Calculated properties

Q: What does HSE06 on r2SCAN geometries give for an O atom (neighbours Ga at 1.85 Å (which has 4 O), Ga at 1.90 Å (3 O), Zn at 1.91 Å (3 O); 2.63 Å from the defect) at an O vacancy holding one H (charge 0; as H on metal; the missing O was bonded to 1 Ga and 3 Zn; nearest metals Zn at 1.7 Å, Ga at 1.8 Å, Zn at 2.0 Å, In at 3.2 Å and Ga at 3.5 Å) in amorphous In-Ga-Zn-O (In:Ga:Zn = 3:2:1) (remark: a learned potential made the glass; this form is never the stable one in HSE06)?
A: The local s spin magnetization inside the PAW sphere is 0.005 electrons and the p-orbital spin population in the atom's PAW sphere is 0.057 electrons.

Task: estimate the r2SCAN result for Sn on Ta's site at the coherent twin boundary on (112) in Ta (space group Im-3m) (after sliding sideways from the ideal structure) (remark: not checked against measurements).
Answer: ΔE_seg (site adjacent to the fault plane, nearest position, negative = segregation favored) -0.046 eV

Q: What does r2SCAN-D4//ωB97X-D3(BJ) give for the reactant complex of the gas-phase reaction MoO2Br2 + cyclo[NHSiH2NHSiH2] → MoO2(cyclo[NSiH2NHSiH2])Br + HBr (singlet; second reactant: a molecular model of a silazane ring of two Si; surface modeled: silicon nitride) (remark: not checked against measurements; a structure keeps a stray imaginary mode)?
A: The enthalpy change from the free reactants at 298 K is -48.2 kJ mol⁻¹.

Task: estimate the r2SCAN ΔSCF result for a vacancy of O in monoclinic ZrO2 (space group P21/c) (charge +2, on the O site with 3 Zr at 2.05 to 2.16 Å, atom: O with 4 Zr at 2.10 to 2.39 Å, 2.2 Å from the defect) (remark: such values missed their lab check).
Answer: O 1s binding energy shift with respect to the corresponding site in the pristine bulk 0.77 eV, O 1s core-level binding energy shift relative to the average over O sites in the perfect crystal 1.00 eV, initial-state component of the oxygen 1s XPS chemical shift, referenced to the same crystallographic site in the defect-free host 0.82 eV and core-hole screening component of the oxygen 1s XPS chemical shift vs. the same crystallographic site in the defect-free crystal -0.05 eV

Task: estimate the transition-state theory on r2SCAN-D4//PBE0-D3(BJ) result for the gas-phase reaction PH2(tBu) + HF → PH(tBu)F + H2 (remark: not checked against measurements; the barrier from the reactants' complex may be much higher).
Answer: log10 of the effective first-order rate constant in s⁻¹ for 100 Pa of coreactant at 200 °C -21.1, log10 of the effective first-order rate constant in s⁻¹ for 100 Pa of coreactant at 300 °C -16.9 and log10 of the effective first-order rate constant in s⁻¹ for 100 Pa of coreactant at 400 °C -13.9

Task: estimate the scalar-relativistic r2SCAN result for an isolated Sr⁰–Pd⁰ atom pair (strontium projectile, palladium target at rest, energies in the laboratory system, classical scattering by the repulsive branch of the lowest state identified) (remark: not checked against measurements).
Answer: Sn(E = 182 eV) 417 eV Å², Sn(E = 547 eV) 821 eV Å², Sn(E = 1823 eV) 1580 eV Å² and Sn(E = 5470 eV) 2470 eV Å²

Q: What does HSE06//r2SCAN+rVV10 give for hydroxylated α-quartz SiO2(0001) (9.7 geminal silanols/nm²) after adsorption of 5.6 HF/nm² (1.44 nm² supercell)?
A: The slab VBM vs. vacuum is -9.00 eV and the conduction band minimum of the slab relative to vacuum is -1.59 eV.

Q: What does optB88-vdW//rev-vdW-DF2 give for the carbon-depositing step CCHC* → CHC* + C* on the (211) face of rhodium (remark: not checked against measurements)?
A: The ΔrE for separately adsorbed species is -0.80 eV.

Q: What does HSE06 give for a substitutional Rh impurity (RhSi) in diamond cubic silicon (atoms exchanged with reservoirs of the pure elements) (remark: a hybrid suits this metal reservoir poorly; not checked against measurements)?
A: The formation energy for EF in the middle of the band gap is 0.49 eV, the most stable charge state with the Fermi level at midgap is 0.00 e, the formation energy (charge +1, Fermi level at VBM) is -0.04 eV and the formation energy (charge 0, Fermi level at VBM) is 0.49 eV.

Q: What does r2SCAN with HSE06 band edges give for interstitial As (As_{i}) in α-alumina (remark: a lower state may be missing; the guest may have taken a host atom's site; such peaks were too low in GaN)?
A: The free-to-bound emission peak (radiative hole capture, initial q = -3) is 4.62 eV.

Task: estimate the r2SCAN+rVV10 result for Gd:HfO2 in the antipolar Pbca phase, 12.5 cation% Gd, with compensating V_O on 3.12% of O sites (0 GPa, Hf28Gd4O62 quasirandom supercell, single configuration).
Answer: effective number of nearest neighbors of Gd 6.7, average length of bonds to Gd 2.314 angstrom, effective number of nearest neighbors of Hf 6.6, average length of bonds to Hf 2.127 angstrom, effective number of nearest neighbors of O 3.4 and average length of bonds to O 2.139 angstrom

Task: estimate the r2SCAN+rVV10 result for wurtzite Al0.67Sc0.33N with carbon and oxygen impurities occupying 4.17% and 4.17% of the anion sublattice, respectively (cell and ions relaxed to zero stress, one Al32Sc16C2N44O2 SQS cell, single ferroelectric domain) (remark: not checked against measurements).
Answer: piezoelectric stress coefficient e33 2.61 C/m2, piezoelectric stress coefficient e31 -0.75 C/m2, piezoelectric stress coefficient e15 -0.25 C/m2 and clamped-film piezoelectric coefficient e31,f -2.36 C/m2

Task: estimate the RPBE on rescaled rev-vdW-DF2 geometries result for In in place of one Ni atom 0.3 Å below the Ni/Si-terminated NiSi(111) surface (axes b < a < c, In relaxes off the site) (remark: the same calculation in rev-vdW-DF2 missed its lab check on pure metals; metastable, as the impurity lies lower away from the site; reference state: metastable, as a structure with a displaced host atom lies over 1 eV lower).
Answer: solute segregation energy (zero at the corresponding site 4.0 Å deep, negative where this site is more stable) -2.63 eV

Task: estimate the LDA on r2SCAN+rVV10 geometries result for the 180° DW on (11-20) in wurtzite-type GaN (polarity boundary, armchair orientation) (remark: not checked against measurements).
Answer: σDW 405.4 mJ/m² and domain-wall migration barrier per unit area 324.0 mJ/m²

Q: What does r2SCAN+rVV10 give for the reaction O-H* + InMe3 → O-InMe2* + CH4 (first ligand exchange) on hydroxylated wurtzite ZnO(0001), OH_br density = 5.6 nm⁻² (br = bridging) (1.08 nm² supercell) (remark: the polar slab has an unscreened field)?
A: The TS distance between the H and C atoms that become bonded is 1.63 angstrom, the TS distance between the In and O atoms that become bonded is 2.28 angstrom, the d(O–H) at the TS (bond cleaved) is 1.07 angstrom, the d(In–C) at the TS (bond cleaved) is 2.60 angstrom and the minimum possible magnitude of the imaginary frequency at the saddle point is 258 cm^-1.

Q: What does r2SCAN+rVV10 give for Rh_2 on clean RuAl(110) (prior to any reaction with the substrate) (remark: this method missed its lab check; the program warned about an electronic state; the slab's magnetism may be an artefact)?
A: The energy of the heaped or upright form less the flat-lying form is 3.17 eV.

Task: estimate the ωB97M-V//ωB97X-D3(BJ) result for the gas-phase dissociative electron attachment e⁻ + SnEt2Cl → SnEt2⁻ + Cl (remark: not checked against measurements).
Answer: 0 K thermochemical limit for the reaction 2.29 eV

Q: What does r2SCAN on PBEsol geometries give for randomly distributed substitutional Pd on Si sites in palladium monosilicide (space group Pnma, #62) (6.2 defects per 100 lattice sites, i.e. 12% of the Si sublattice) (remark: a cell changed shape, which a film might not allow)?
A: The approximate percentage of the projected density of states at EF on Si atoms is 19 % and the approximate percentage of the projected density of states at EF on Pd atoms is 81 %.

Q: What does r2SCAN-D4//ωB97X-D3(BJ) give for gaseous Zr(NEt2) (name: (diethylamido)zirconium) (remark: not checked against measurements; a ground state's spin is unsure)?
A: The vertical ionization energy is 5.44 eV, the IE_ad (rearranged cation structure) is 5.28 eV, the vertical EA is 0.51 eV and the AEA is 0.62 eV.

Task: estimate the r2SCAN ΔSCF on r2SCAN+rVV10 geometries result for a surface In atom (bonded to 3 P, and to O of the adsorbate; 0.5 Å below the adsorbate-free surface's top heavy atom) beside intact adsorbed acetic acid on InP(110) (clean surface) (surface coverage 0.68 nm⁻²) (remark: its lab check passed, but had no case like this).
Answer: In 3d5/2 BE shift from the substrate signal 0.10 eV, initial-state term of ΔEB(In 3d5/2) relative to the substrate line -0.18 eV and ΔBE_final(In 3d5/2) vs. substrate peak 0.28 eV

Task: estimate the r2SCAN on HSE06 geometries result for interstitial Fe in monoclinic HfO2 (space group P21/c) (charge +2, spin 2, about Ci symmetry, nucleus: O with 4 Hf at 2.17 to 2.24 Å, 3.09 Å from the atom with the most spin, mean of 2 alike) (remark: in a test radical the isotropic part was over 25% off the all-electron value).
Answer: isotropic hyperfine parameter a for ¹⁷O -0.14 MHz and anisotropic ¹⁷O hyperfine coupling constant b (A∥ = a + 2b) -0.48 MHz

Task: estimate the transition-state theory on rev-vdW-DF2//r2SCAN+rVV10 result for bis(ethylcyclopentadienyl)ruthenium adsorbed on a full inhibitor layer of butanethiol (bound by BuSH + OH* → C4H9S* + H2O; 5.2 per nm²), less one molecule per cell, on a-InGaZnO4 with a surface OH coverage of 6.9 per nm² (surface cell area 1.16 nm²) (remark: not checked against measurements; one patch of a glass that a learned potential made; the slab has a lower form; with estimated vibrations).
Answer: log10 k_des (k_des in s⁻¹) for desorption of the intact molecule at 150 °C 11.9

Q: What does LAK on r2SCAN geometries give for an In atom (neighbours O at 2.11, 2.13, 2.15, 2.22 and 2.27 Å; H at 1.82 Å; nearest metal Zn at 3.17 Å; 1.82 Å from the defect) at interstitial H (charge -1; as H on metal; nearest metals In at 1.8 Å, In at 2.1 Å, Zn at 2.2 Å, Zn at 2.8 Å and Ga at 3.0 Å) in amorphous In-Ga-Zn-O (In:Ga:Zn = 4:1:1) (remark: such values missed their lab check, which had only other elements; a learned potential made the glass; the structure isn't a minimum in HSE06; usually not the lowest form at this charge)?
A: The ¹¹⁵In C_Q is 216 MHz and the EFG asymmetry parameter η is 0.47.

Q: What does PBEsol give for interstitial H at the (112)[1-10] symmetric tilt grain boundary in C11b MoSi2 (with 1.22 solute atoms per square nanometre) (remark: not checked against measurements)?
A: The segregation energy at the most favorable site relative to the corresponding bulk MoSi2 site, negative if segregating is -0.97 eV.